First-principles data

formula & symmetry & method & result \\
\hline
PtIrScMg & #99 & PET-MAD-S 1.6 (machine-learned potential) & formation enthalpy -1.00 eV/atom \\
NbMoCr2C2 & P4mm & AM05 & calculated bandgap 0.00 eV \\